Calculated properties

clean AlN(10-10) surface, surface Al atom (bonded to 3 N, and to F of the adsorbate; 0.1 Å below the adsorbate-free surface's top heavy atom) beside intact adsorbed octafluorocyclobutane, coverage 1.08 × 10¹⁴ cm⁻² by PBEsol ΔSCF on r2SCAN+rVV10 geometries (remark: its lab check passed, but had no case like this; its calibration, in a metal, may not carry over) -> Al 2p3/2 binding energy (referenced to the vacuum level of the adsorbate-free surface, calibrated to one measured line) 78.33 eV
bare Al(111) surface, surface Al atom (bonded to 6 Al, and to F of the adsorbate; 0.4 Å above the adsorbate-free surface's top heavy atom; one of 2 alike) beside reacted XeF2 (split into Xe (with no bond to the surface) and 2 × F (on Al)), coverage 0.91 × 10¹⁴ cm⁻² by r2SCAN ΔSCF on r2SCAN+rVV10 geometries (remark: its lab check passed, but had no case like this; other products may be lower) -> Al 2p3/2 BE (vs. EF, one-point calibration to experiment) 72.94 eV, Al 2p3/2 CLS relative to the substrate component 0.29 eV, Al 2p3/2 XPS shift due to initial-state effects, measured from the substrate's own peak 0.02 eV, relaxation contribution to the Al 2p3/2 chemical shift with respect to the substrate peak 0.27 eV
bare (0001) surface of α-Al2O3, surface Al atom (bonded to 3 O, and to Cl of the adsorbate; 0.5 Å above the adsorbate-free surface's top heavy atom) beside reacted SiMe2Cl2 (split into C2H6ClSi (on O) and Cl (on Al)), coverage 0.73 × 10¹⁴ cm⁻² by HSE06 ΔSCF on r2SCAN+rVV10 geometries (remark: its lab check passed, but had no case like this; its calibration, in a metal, may not carry over; other products may be lower) -> Al 2p3/2 binding energy (referenced to the vacuum level of the adsorbate-free surface, calibrated to one measured line) 77.84 eV